DFT results

crystalline silicon (Fd-3m) with 2.3×10²⁰ cm⁻³ of tellurium impurities occupying 0.463% of the lattice sites, neutral dopants on a regular lattice, r2SCAN cell of the dopant-free crystal by r2SCAN -> mean stress-free linear lattice strain 0.078 %, ratio of linear lattice strain to dopant concentration, ε/N 3.39 Å³
TiO2 with an amorphous structure, one H2O molecule, one amorphous cell, at the diffusion path's bottleneck, nearest atom 1.59 Å from its center in the gas-free matrix, minimum penetrant–matrix distance H–O 1.38 Å by transition-state theory on r2SCAN+rVV10 (remark: not checked against measurements; a learned potential made the glass; bonds of the glass change; may hold only below about 10^1 Pa; for the intact gas, which may also react with the glass; the gas reacts beyond the saddle; a lower path may be missing; uncertain by an order of magnitude or more; a real film may be far more permeable) -> decimal logarithm of the permeability P (mol m⁻¹ s⁻¹ Pa⁻¹) of that simulation cell in the dilute-gas limit at 25 °C -52.9
non-crystalline In–Ga–Zn oxide with [In]:[Ga]:[Zn] = 1:2:1, Zn atom (bonded to 5 O; 3.94 Å from the defect) at interstitial H (charge -1; as a hydroxyl; nearest metals Zn at 2.4 Å, Ga at 2.5 Å, Zn at 2.6 Å, Ga at 2.7 Å and Zn at 2.7 Å) by LAK on r2SCAN geometries (remark: such values missed their lab check; a learned potential made the glass; it may ionize in a larger cell; metals trap two of the electrons, and in HSE06 such forms are almost never as stable as charge +1) -> C_Q(⁶⁷Zn) 17.9 MHz
SF6 adsorbed on dried amorphous SiO2, with strained, exposed Si and 1.4 free OH per nm², coverage 0.69 per nm², intact by r2SCAN+rVV10 (remark: one small patch, and a learned potential made the glass; the surface is metastable, as it has a lower form) -> net Bader charge of the adsorbate -0.02 e, E_vac(after adsorption) − E_vac(before adsorption) -0.06 eV
gaseous Zr(NCO)(OMe)3⁺, doublet, cation of: (isocyanato)trimethoxozirconium by ωB97X-D3(BJ) -> minimum Hirshfeld spin population on a single methoxide ligand 0.01, maximum spin population on one MeO ligand (Hirshfeld) 0.96
ZrO2 with an amorphous structure, reaction Zr-O + H2 → Zr-H + H-O of one molecule with one Zr-O bond, product state for one 2.01 Å Zr–O bond chosen for a low-energy transition state, attacked Zr bonded to 7 O, leaving O bonded to 2 Zr with a bond angle of 150° by r2SCAN+rVV10 (remark: a learned potential made the glass; other bonds change too; the attacked bond doesn't fully break) -> Zr(attacked)–O(leaving) distance 2.22 Å, r(Zr_attacked–H_mol) for the molecule's attacking atom 1.95 Å, d(H_attacking–H_transferred) 2.13 Å, r(leaving O···transferred H) 0.98 Å
low-density amorphous InGaZnO4 (5.24 g/cm³), Ga atom (bonded to 4 O; 2.76 Å from the defect) at interstitial H (charge -1; as H on metal; nearest metals In at 1.8 Å, In at 1.9 Å, Zn at 2.6 Å, Ga at 2.8 Å and In at 3.4 Å) by r2SCAN (remark: not checked against measurements; a learned potential made the glass; usually not the lowest form at this charge; includes a lasting rearrangement of the glass; without the cell's charged background, about 0.2 eV higher per unit of positive charge; with the core hole its sign may differ) -> initial-state Ga 1s core-level shift (CLS) from the mean Ga binding energy in the defect-free film -0.22 eV, change in the atom's initial-state Ga 1s binding energy on introducing the defect -0.18 eV
AlN (P63mc, no. 186), WZ, [2-1-13] tension, other σ_ij = 0 by r2SCAN -> energy relative to the unstrained structure at 1% tensile strain 1.0 meV/atom, energy relative to the unstrained structure at 2.5% tensile strain 6.3 meV/atom, energy relative to the unstrained structure at 5% tensile strain 24.6 meV/atom, energy relative to the unstrained structure at 7.5% tensile strain 54.0 meV/atom, energy relative to the unstrained structure at 10% tensile strain 93.1 meV/atom, energy relative to the unstrained structure at 12.5% tensile strain 140.8 meV/atom
amorphous Al2O3 with 7.2 OH per nm², reaction OH* + PhSH → SPh* + H2O (PhSH = benzenethiol), 1.11 nm² cell by r2SCAN+rVV10 (remark: one patch of a glass that a learned potential made; the slab has a lower form) -> atoms-in-molecules (AIM) charge of the reacting Al atom at the transition state 2.58 e, atoms-in-molecules (AIM) charge of the reacting O atom at the transition state -1.34 e, atoms-in-molecules (AIM) charge of the reacting S atom at the transition state -0.51 e, atoms-in-molecules (AIM) charge of the reacting H atom at the transition state 0.59 e
Si0.5Ge0.5(100)-(2×1), with one H on each dimer atom, etch step (*Ge)2(*SiH)GeF + HF(g) → (*Ge)(*SiH)GeF2 + *GeH (HF breaking the Ge-Ge back bond), 1.22 nm² surface cell by RPBE//r2SCAN+rVV10 (remark: r2SCAN+rVV10 missed its lab check on barriers; one random arrangement of the alloy) -> activation energy E_a, referenced to the adsorbed state 1.68 eV, transition-state energy relative to the separated reactants 1.49 eV, reverse reaction barrier 1.14 eV
amorphous HfO2 film surface with an areal OH density of 6.7/nm², tetrakis(dimethylamido)hafnium adsorbed on a full inhibitor layer of acetylacetone (enol) (bound by Hacac + OH* → C5H7O2* + H2O; 3.3 per nm²), less one molecule per cell,, 1.19 nm² supercell by ωB97M-V//r2SCAN+rVV10 (remark: not checked against measurements; one patch of a glass that a learned potential made) -> adsorption energy of the intact molecule, negative when bound -0.86 eV
YAl3N4 (Cm), As on Y's site, an ordered alloy by HSE06 -> nearest-neighbor As-N distance (charge state +2) 1.79 Å, off-centre displacement of the As atom at charge +2 0.04 Å, nearest-neighbor As-N distance (charge state 0) 1.85 Å, off-centre displacement of the As atom at charge 0 0.10 Å
MeSO3H adsorbed on bare Cu(111), coverage 1.14 per nm², intact by rev-vdW-DF2 (remark: the same calculation in r2SCAN+rVV10 missed its lab check) -> electronic adsorption energy ΔE_ads, exothermic negative -0.52 eV
single titanium atom adsorbed on a suspended GaS monolayer by r2SCAN+rVV10 (remark: the same atoms are lower as another defect; such values missed their lab check) -> trap level E_t − E_v (−1/0) 2.74 eV, trap depth E_c − E_t (−1/0) 0.07 eV, (0/-1) charge transition level relative to the vacuum level -3.76 eV
Mo(110)-(2×1) with 0.5 ML of O in threefold hollow sites, Cl atom (in Cl2Ti; bonded to Ti) of reacted TiCl4 (split into Cl2Ti (on Mo and O) and 2 × Cl (on Mo)), coverage 0.89 × 10¹⁴ cm⁻² by PBEsol ΔSCF on r2SCAN+rVV10 geometries (remark: its lab check passed, but had no case like this; other products may be lower) -> Cl 2p3/2 binding energy (referenced to the Fermi level, calibrated to one measured line) 198.40 eV
Co (Fm-3m), free-standing 0.4 nm thick (111) film, 2 atomic layers, 300 K, current along [10-1] by r2SCAN on rescaled PBEsol geometries (remark: not checked against measurements) -> conductance per unit width in the ballistic limit 5.62 G₀/nm, ballistic conductance per unit area 1.07 ×10¹⁵ S/m², ballistic conductance per area normalized to the bulk value 0.827, conductivity ratio σ/σ_bulk assuming equal, constant relaxation times 0.864, percentage of ballistic conductance carried by majority-spin electrons 56 %
Pb-doped rutile TiO2 with 1 Pb replacing Ti and 1 O vacancy per 8 formula units, most stable ordering identified (Cm), optimized at zero stress, undistorted rutile axes labeled so that a ≤ b by r2SCAN+rVV10 (remark: not checked against measurements; the rutile cell is partly reconstructed) -> unit cell parameter a 4.668 Å, unit cell parameter b 4.668 Å, c lattice parameter 2.975 Å, volume per f.u. 32.37 Å³, max(abs(α − 90°), abs(β − 90°), abs(γ − 90°)) 2.7 degrees
amorphous Si3N4 with 4.3 NH2 and 4.3 NH per nm², reaction N-H* + AlCl3 → N-AlCl2* + HCl, 1.16 nm² cell, gas at 10 Pa by transition-state theory on ωB97M-V//r2SCAN+rVV10 (remark: r2SCAN+rVV10 missed its lab check on sticking probabilities; its edge-sharing tetrahedra may be unusually reactive; one patch of a glass that a learned potential made; the slab has a lower form) -> Arrhenius activation energy at 250 °C, relative to the adsorbed state 1.12 eV, log10 of the rate constant from the adsorbed state in s⁻¹ at 250 °C 1.6, log10 of the probability of reaction per gas-surface collision at 250 °C 0.0
the Σ19 (32-50)[0001] symmetric tilt grain boundary in hcp Hf by r2SCAN (remark: not checked against measurements; may depend on the cell's size) -> ideal work of separation referenced to relaxed pristine surfaces 3.44 J/m^2
one Mo atom replacing one Si atom 3.1 Å under the Si-terminated (111) face of TiSi2 in the C54 structure, indices refer to a cell with a < b < c by rev-vdW-DF2 (remark: this method missed its lab check on pure metals; the clean surface is partly reconstructed) -> substitution energy of Mo for Si relative to bulk Mo and bulk Si 1.13 eV, energy of segregation from the corresponding site 4.4 Å deep to this site (negative if favorable) -0.51 eV
O interstitial solute at the 77° (9 -5 -4 -3)/(-3 8 -5 -7) asymmetric GB in hcp-Ru, site at rank 22 of 116 in descending stability according to a machine-learned interatomic potential, solute atoms per area 1.09 nm⁻² by RPBE (remark: not checked against measurements) -> energy change on moving the solute from its most stable site in bulk Ru to this site (negative if bound) -1.54 eV
wurtzite GaN with Be on 2.08% of the cation sites and O on 2.08% of the anion sites, stress-free, one quasi-random Ga47BeN47O cell by LDA (remark: the same calculation in r2SCAN+rVV10 missed its lab check) -> ε_∞,⊥ 5.60, high-frequency dielectric constant parallel to the c axis 5.76
the aqueous cleavage of the Si-Si bond of SiH2(OH)-SiH2SiH3 (a cluster model of silicon) by HF2⁻, 3 further explicit waters, etchant at 1 mol/L, associative path by DLPNO-CCSD(T)/CBS//B3LYP-D4 plus ωB97M-V/SMD solvation (remark: this method missed its lab check; the change with temperature is unreliable) -> log10 of the pseudo-first-order Eyring rate constant per bond in s⁻¹ at 80 °C and 1 mol/L etchant 2.1
diamond cubic Si (Fd-3m, no. 227), Y interstitial defect, charge +1, spin 1, about C3v symmetry, nucleus: Si with 4 Si at 2.31 to 2.55 Å and 1 Y at 2.57 Å, 2.57 Å from the atom with the most spin, mean of 3 alike by PBEsol on HSE06 geometries (remark: the ground state is unsure) -> site spin magnetisation (Voronoi-cell integration) 0.044 electrons
Ge-I, Ge vacancy, at the measured lattice, charge -1, spin 1/2, about Cs symmetry, nucleus: Ge with 3 Ge at 2.49 Å, with the most spin by PBEsol on HSE06 geometries (remark: probably depends on the cell's size; sensitive to the k-mesh; rough, as it's sensitive to the k-mesh; the isotropic part lacks core polarization) -> isotropic hyperfine coupling A_iso of the ⁷³Ge nucleus -113 MHz, b(⁷³Ge) (hyperfine tensor with A∥ = a + 2b) -7.51 MHz
reactant complex of the gas-phase protolysis Cu(acac)2 + HCl → Cu(acac)Cl + Hacac, doublet; Hacac: acetylacetone (enol), acac: acetylacetonate by ωB97X-D3(BJ) -> H–O distance (bond formed in the reaction) 1.93 Å, hydrogen-oxygen bond order from Mayer analysis for the bond that the reaction forms 0.04
gaseous GeH2Br2, name: dibromogermane by ωB97M-V without VV10//ωB97X-D3(BJ) (remark: not checked against measurements) -> mean static electronic polarizability ⟨α⟩ 11.1 Å³
third intermediate in the aqueous cleavage of the Si-O bond of Si(OSiH3)2Cl-OSiH3 (a cluster model of SiO2) by water, 3 further explicit waters, in pure water, associative path; at this point: adduct by ωB97M-V/SMD//B3LYP-D4 -> Si(central)–O(leaving) Wiberg index 0.41, intrinsic atomic orbital (IAO) charge on the Si center 1.78 e, IAO atomic charge on the departing O atom -0.85 e
aqueous Si–N bond cleavage in Si(OH)3-NHSiH3 (Si3N4 cluster model) by H2O with the assistance of H2SO4, microsolvated by 3 additional H2O, c(preassociated etchant) = 1 mol/L, associative path by LC-ωPBE-D3(BJ)/SMD//B3LYP-D4 (remark: this method missed its lab check) -> Gibbs free energy of association of the separated reactants into the reactant complex at 25 °C 19.6 kJ/mol, ΔG of the adduct intermediate with respect to the separate reactants at 25 °C 2.9 kJ/mol, G_rel of transition state 2 (H transfer and Si–N bond rupture, 25 °C, zero at the isolated reactants) 28.3 kJ/mol, ΔG of the product complex vs. separated reactants (25 °C) -33.2 kJ/mol
SiHI* → SiI* + H* on Ni/Si-terminated NiSi(111) by rev-vdW-DF2 (remark: this method missed its lab check; the saddle has no imaginary mode on a rigid slab) -> activation barrier relative to the adsorbed reactant 0.50 eV
a-GaZnO (Ga:Zn = 1:1), Ga atom (bonded to 4 O; 3.06 Å from the defect) at interstitial H (charge -1; as a hydroxyl; nearest metals Ga at 2.4 Å, Zn at 2.4 Å, Ga at 2.7 Å, Ga at 2.8 Å and Ga at 2.8 Å) by r2SCAN (remark: not checked against measurements; a learned potential made the glass; metals trap two of the electrons, and in HSE06 such forms are almost never as stable as charge +1; includes a lasting rearrangement of the glass; without the cell's charged background, about 0.2 eV higher per unit of positive charge; with the core hole its sign may differ) -> initial-state Ga 1s core-level shift (CLS) from the mean Ga binding energy in the defect-free film 0.17 eV, change in the atom's initial-state Ga 1s binding energy on introducing the defect -0.01 eV
S in place of Al at the Σ = 9 (221) symmetric tilt grain boundary (tilt axis [1-10]) in CsCl-type RuAl, substitutional at an Al site 2.6 Å from the GB plane, one solute per 0.80 nm² by r2SCAN (remark: not checked against measurements) -> segregation energy E_seg (zero: solute substituting in bulk RuAl, negative: bound) -0.63 eV